Calculations on C3H6WN2O6 (space group P2_1/m) with GW (G0W0 from r2SCAN) yield a calculated band gap of 6.38 eV.
Calculations on NSe (space group P2_1/c) with rev-vdW-DF2 yield a volume of 17.9 Å³ per atom.
With rVV10, we obtain for Sn6H16O4P2 (space group P-1) a density of 3.377 g/cm³, a mean distance to the nearest neighbour of 1.580 Å, a lattice constant a of 5.191 Å, a lattice constant b of 7.458 Å, a lattice constant c of 11.52 Å and a mean distance from the Sn site to its 2 nearest neighbours of 1.732 Å.
With MS2, we obtain for Sn3S4Te2 (space group P3m1) a density of states within about 0.2 eV of the Fermi level of 0.238 states/eV per atom.